{"formula": "the reaction Pt(acac)2* → Pt(CH3C(O)CHC(CH2)O)(acac)* + H* on Si-terminated PtSi(011) (axes b < a < c)", "case": "acac: acetylacetonate", "xc": "RPBE//rev-vdW-DF2", "remark": "this method puts whole depositions too far uphill", "reaction energy with each species adsorbed separately [eV]": -2.43}
{"formula": "native oxide of tungsten, modeled as amorphous WO3 with 4.1 OH per nm²", "case": "HfCl4 adsorbed on a full inhibitor layer of (dimethylamino)trimethylsilane (bound by SiMe3(NMe2) + H* → SiC3H9* + C2H7N; 2.7 per nm²), less one molecule per cell,, 1.46 nm² cell", "xc": "transition-state theory on r2SCAN+rVV10", "remark": "not checked against measurements; one patch of a glass that a learned potential made; with estimated vibrations", "k_B T² d ln k_des/dT for molecular desorption at 250 °C [eV]": 1.09, "log10(A_des / s⁻¹) for molecular desorption at 250 °C": 17.7, "log10 of the molecular desorption rate constant in s⁻¹ at 150 °C": 4.6, "log10 of the molecular desorption rate constant in s⁻¹ at 250 °C": 7.1, "log10 of the molecular desorption rate constant in s⁻¹ at 350 °C": 8.8}
{"formula": "V_O in a-In-Ga-O (In:Ga = 1:1)", "case": "180-atom sample no. 8, Fermi level at the conduction band minimum, against ½O2", "xc": "r²SCAN", "remark": "a learned potential made the glass; not checked against measurements", "site-minimum formation energy, charge 0 [eV]": 2.79}
{"formula": "the intermediate in the aqueous cleavage of the Ge-Si bond of GeH-Si at a corner of a ten-atom cage cut from silicon and capped with H, as on a (111) face, with Si elsewhere (a cluster model of SiGe) by water", "case": "3 further explicit waters, in pure water, direct path with no adduct; at this point: with the bond broken and a new group on the center", "xc": "B3LYP-D4/C-PCM", "distance between the central Ge and the leaving Si [Å]": 4.085, "new-bond length d(Ge–O) [Å]": 1.915, "angle θ between the newly formed bond and the bond to the leaving group (LG) [degrees]": 47}
{"formula": "Ti(CH3C(CH2)CH3)(CH3)Cl2(ad) → Ti(CH3)Cl2(ad) + CH3C(CH2)CH3(ad) on Al3Ti(110) (Al-terminated)", "xc": "r2SCAN+rVV10//rev-vdW-DF2", "remark": "this method puts whole depositions too far uphill; may include the slab's own magnetism", "reaction energy with each species adsorbed separately [eV]": 0.06}
{"formula": "Sc-doped wurtzite AlN with Sc on 41.7% of cation sites", "case": "(0001) film at +1% biaxial strain, one quasi-random Al28Sc20N48 cell, lowest unconstrained path found for polarization reversal in 48 formula units", "xc": "r²SCAN", "remark": "not checked against measurements", "ferroelectric switching barrier [meV per formula unit]": 46.2}
{"formula": "zinc blende AlN doped with Zr on 6.25% of cation sites, charge-compensated by cation vacancies on 2.08% of cation sites", "case": "stress-free, one quasi-random Al44Zr3N48 cell", "xc": "r2SCAN+rVV10", "remark": "not checked against measurements", "a-axis lattice parameter [Å]": 4.406}
{"formula": "gaseous Te(OH)", "case": "name: hydroxotellurium", "xc": "r2SCAN-D4//ωB97X-D3(BJ)", "remark": "not checked against measurements", "vertical IP [eV]": 8.60, "adiabatic ionization potential [eV]": 8.54, "vertical electron affinity [eV]": 1.57, "AEA [eV]": 1.73, "vertical photodetachment energy of the anion [eV]": 1.76}